crystal	space group	system	functional	remark	result
intermetallic TaRu2RhAl2	#99	neutral ruthenium vacancy (site 4 of 4), 48-site supercell	PBEsol	-	D(E) averaged from about 0.4 eV below to about 0.4 eV above EF 0.548 states/eV per atom
intermetallic MnCu6Ga	#38	gallium-site tin, site fraction 1/4	PBEsol	-	D(E) averaged from about 0.4 eV below to about 0.4 eV above EF 0.418 states/eV per atom; total spin moment per cell 0.035 Bohr magnetons; maximum atom-resolved spin moment 3.650 Bohr magnetons
C15 TiCr2	-	-	optB88-vdW	-	D(E) averaged from about 0.4 eV below to about 0.4 eV above EF 0.724 states/eV per atom
strontium silver arsenide (SrAg6As2)	#123	neutral strontium vacancy, 36-site supercell	r2SCAN+SOC	-	D(E) averaged from about 0.4 eV below to about 0.4 eV above EF 0.321 states/eV per atom
antifluorite magnesium plumbide	-	magnesium-site gold, site fraction 1/16	TPSS	-	D(E) averaged from about 0.4 eV below to about 0.4 eV above EF 0.203 states/eV per atom
intermetallic Ti2Co3Ir2Pt	#12	-	r2SCAN	-	D(E) averaged from about 0.4 eV below to about 0.4 eV above EF 0.860 states/eV per atom; shear modulus (VRH average) 158.7 GPa; Young's modulus (Voigt–Reuss–Hill average) 397.5 GPa; energy of mixing ΔE_mix (reference states: Ti2Co3Ir3 and Ti2Co3Pt3, both in space group R-3m) 24.36 meV atom⁻¹; polycrystalline Poisson's ratio ν (Hill average) 0.252; longitudinal wave speed cL in a polycrystal 5.939 km s⁻¹
Y4AlCl5	P-1	-	HISS	-	D(E) averaged from about 0.4 eV below to about 0.4 eV above EF 0.242 states/eV per atom
titanium molybdenum silicide (TiMoSi)	#157	-	TM	-	D(E) averaged from about 0.4 eV below to about 0.4 eV above EF 0.827 states/eV per atom
intermetallic Sr2Mg5In3	#21	strontium-site barium, site fraction 1/6	PBEsol	-	D(E) averaged from about 0.4 eV below to about 0.4 eV above EF 0.478 states/eV per atom
AgCuSbS4	Imma	neutral Ag vacancy, 28-atom cell	PBEsol	-	D(E) averaged from about 0.4 eV below to about 0.4 eV above EF 0.404 states/eV per atom
TaNb2WS8	R3m	-	HSE06+D3(BJ)	-	D(E) averaged from about 0.4 eV below to about 0.4 eV above EF 0.431 states/eV per atom
TaWMo2S8	Pm	neutral W-on-Mo antisite (site 2 of 2), 24-atom cell	rev-vdW-DF2	-	D(E) averaged from about 0.4 eV below to about 0.4 eV above EF 0.243 states/eV per atom
WOBr2I2	#12	bromine-site sulfur, site fraction 1/10	r2SCAN+rVV10	-	D(E) averaged from about 0.4 eV below to about 0.4 eV above EF 0.274 states/eV per atom
MgScPt4Si2	Amm2	Au substituting for Pt (site 2 of 2), 1 in 12	r2SCAN	-	D(E) averaged from about 0.4 eV below to about 0.4 eV above EF 0.273 states/eV per atom
strontium manganese copper arsenide (Sr2MnCu3As4)	#115	copper-site gold (5-fold site), dopant: Au, 16.7%	r2SCAN	not the ground state	D(E) averaged from about 0.4 eV below to about 0.4 eV above EF 0.210 states/eV per atom; near-EF spin polarization -0.11 %; total spin moment per cell 9.809 Bohr magnetons; maximum atom-resolved spin moment 4.252 Bohr magnetons
Nb5C4N	#166	nitrogen-site sulfur, site fraction 1/4	r2SCAN	-	D(E) averaged from about 0.4 eV below to about 0.4 eV above EF 0.357 states/eV per atom
intermetallic Mg8LaZn4	#12	-	PBEsol	-	D(E) averaged from about 0.4 eV below to about 0.4 eV above EF 0.365 states/eV per atom
barium gold germanide (Ba2Au6Ge3)	#157	neutral germanium on the gold site (4-fold site), 33-site supercell	PBEsol	-	D(E) averaged from about 0.4 eV below to about 0.4 eV above EF 0.397 states/eV per atom
scandium gallium telluride (Sc5GaTe4)	#87	-	HISS	-	D(E) averaged from about 0.4 eV below to about 0.4 eV above EF 0.376 states/eV per atom
Ca8RhAg2	C2/m	-	HSE06	-	D(E) averaged from about 0.4 eV below to about 0.4 eV above EF 0.649 states/eV per atom
intermetallic Sc4Ag2InAl	#166	-	r2SCAN-L	-	D(E) averaged from about 0.4 eV below to about 0.4 eV above EF 0.805 states/eV per atom
InGa3As3Sb	#160	-	r2SCAN	-	D(E) averaged from about 0.4 eV below to about 0.4 eV above EF 0.069 states/eV per atom
intermetallic Ta6W5Mo	#71	-	r2SCAN	-	D(E) averaged from about 0.4 eV below to about 0.4 eV above EF 0.744 states/eV per atom
intermetallic Mg5Y3	#65	neutral magnesium vacancy (site 2 of 3), 32-site supercell	PBEsol	-	D(E) averaged from about 0.4 eV below to about 0.4 eV above EF 0.900 states/eV per atom